{"compound": "GdAuAs2", "space_group": "Pnma, orthorhombic", "method": "r2SCAN meta-GGA", "number of electrons in occupied 5d states per Gd atom": 2.1, "number of electrons in occupied 4f states per Gd atom": 7.1, "centre of gravity of the occupied Gd 4f states with respect to the Fermi energy [eV]": -5.30, "number of electrons in occupied 5d states per Au atom": 9.7, "centre of gravity of the occupied Au 5d states with respect to the Fermi energy [eV]": -4.56, "number of electrons in occupied 4s states per As atom": 1.6}
{"compound": "CsZn2(BO3)Cl2", "space_group": "R32, rhombohedral", "method": "r2SCAN meta-GGA", "electric field gradient V_zz at Cs [×10²¹ V/m²]": -1.13, "Cs-site field-gradient asymmetry parameter": 0.00, "Cs quadrupolar coupling constant C_Q (absolute value) [MHz]": 0.094, "max. NQR freq. (Cs) [MHz]": 0.020, "electric field gradient V_zz at Zn [×10²¹ V/m²]": 1.14, "Zn-site field-gradient asymmetry parameter": 0.00}
{"compound": "WNi2Rh", "space_group": "Pmmn, orthorhombic", "method": "r2SCAN meta-GGA", "DOS at the Fermi level (SOC included) [per eV per atom]": 0.86, "atomization energy per atom with SOC [eV/atom]": 5.60}
{"compound": "La2CuZnAs2O2", "space_group": "P-4m2, tetragonal", "method": "r2SCAN meta-GGA", "electric field gradient V_zz at As [×10²¹ V/m²]": -8.88, "As-site field-gradient asymmetry parameter": 0.27, "As quadrupolar coupling constant C_Q (absolute value) [MHz]": 66.8, "max. NQR freq. (As) [MHz]": 33.8}
{"compound": "AgTa2F12", "space_group": "P-1, triclinic", "method": "HSE06 hybrid DFT", "magnitude of the largest Ag magnetic moment within atomic spheres [μ_B]": 0.67}
{"compound": "LaNiAgSi2", "space_group": "P4/nmm", "method": "r2SCAN meta-GGA", "minimum nickel–silicon bond distance d_min [Å]": 2.33, "minimum silver–silicon bond distance d_min [Å]": 2.64, "minimum lanthanum–silicon bond distance d_min [Å]": 3.16}
{"compound": "FeCuZn6", "space_group": "P4/mmm, tetragonal", "method": "r2SCAN meta-GGA", "d ln μ/d ln V of the magnetic moment μ": 0.88, "bulk modulus of elasticity [GPa]": 116}
{"compound": "ErMoO4Br", "space_group": "P-1, triclinic", "method": "r2SCAN meta-GGA", "mean Bader atomic volume of erbium [Å3]": 13.2, "mean Bader atomic volume of molybdenum [Å3]": 10.6, "mean Bader atomic volume of oxygen [Å3]": 15.7, "mean Bader atomic volume of bromine [Å3]": 34.9}
{"compound": "AgAuZn3", "space_group": "Cmcm", "method": "r2SCAN meta-GGA", "C_abs/V of a small sphere in water (400–700 nm) [μm²/μm³]": 12, "C_abs/V of a small sphere in water (700–1350 nm) [μm²/μm³]": 2.6}
{"compound": "Rb3Pa2PuTe6", "space_group": "C2/m, monoclinic", "method": "r2SCAN+rVV10", "abs(m_spin) on Pa (SOC) [μ_B]": 1.32, "abs(m_spin) on Pu (SOC) [μ_B]": 5.14, "spin contribution to the total magnetic moment with SOC [μB per formula unit]": 8.69}
{"compound": "BaSrTa2O7", "space_group": "Immm, orthorhombic", "method": "r2SCAN meta-GGA", "electric field gradient V_zz at Ba [×10²¹ V/m²]": -16.5, "Ba-site field-gradient asymmetry parameter": 0.57, "Ba quadrupolar coupling constant C_Q (absolute value) [MHz]": 94.3, "max. NQR freq. (Ba) [MHz]": 49.7, "electric field gradient V_zz at Ta [×10²¹ V/m²]": -14.6, "Ta-site field-gradient asymmetry parameter": 0.49}
{"compound": "Rb2NaI3", "space_group": "Immm, orthorhombic", "method": "r2SCAN+rVV10", "formation energy from the elements [eV/atom]": -1.60}